First-principles data

| Compound | Symmetry | Case | Theory | Remark | Result |
|---|---|---|---|---|---|
| Mn2CoNiP2 | P21/m | - | DFT-PBEsol | - | net magnetization 0.8 Bohr magnetons per atom |
| Co3Cu3Cd2N2 (cobalt copper cadmium nitride) | P-4m2 | - | DFT-PBE | - | volume per atom 12 Å³/atom |
| Cu6GaBi | P-6m2 | -1% biaxial strain in the (0001) plane | DFT-PBE | doubtful | total energy per atom referenced to zero strain 1.082 meV atom⁻¹ |
| Mg2ZnO3 (magnesium zinc oxide) | P-6m2 | - | HSE06@PBE | - | calculated bandgap energy 3.5 eV |
| Ba2FeNbO6 | P4/mmm | -1.5% biaxial strain in the (001) plane | DFT-PBE | - | density of states within about 0.2 eV of the Fermi energy 0.232 states/eV per atom; electron spin polarization in an energy window around E_F -51.68 %; highest spin magnetic moment among all atomic sites 3.415 μ_B; total energy per atom referenced to zero strain 5.269 meV atom⁻¹; average in-plane stress (tensile positive) -3.944 GPa |
| Hf5SiN8 | I-4 | - | DFT (LDA) | - | min. optical phonon freq. at Γ (imag. as negative) -58.41 1/cm; mean clamped-ion dielectric constant 8.236; polarization-averaged long-wavelength refractive index 2.870 |
| InBAsSb | Pmm2 | at 3 GPa | DFT-PBEsol | - | density of states within about 0.2 eV of the Fermi energy 0.345 states/eV per atom; Fermi velocity averaged over the Fermi surface 7.484 10⁵ m/s |
| Sb4S4BrI3 | Pm | under uniaxial strain of +1% in the [001] direction | PBE+D3(BJ) | - | effective mass of electrons 0.35 m_e |
| Li2Co3TaO8 (lithium cobalt tantalum oxide) | R-3m | - | DFT-r2SCAN | - | calculated minimum direct band gap 1.759 eV |
| KAlMo2O8 (potassium aluminum molybdate) | P-3m1 | (0001) in-plane biaxial strain of -2.4% | DFT (LDA) | - | calculated bandgap energy 3.8 eV |
| Sc2V3InO9 (scandium vanadium indium oxide) | P6_3cm | - | DFT-r2SCAN | - | highest spin magnetic moment among all atomic sites 1.750 μ_B |
| MgAl2H8 (magnesium alanate) | - | two-dimensional crystal, biaxially strained in plane by +1.5% | DFT-PBEsol | - | ionization potential 7.7 eV |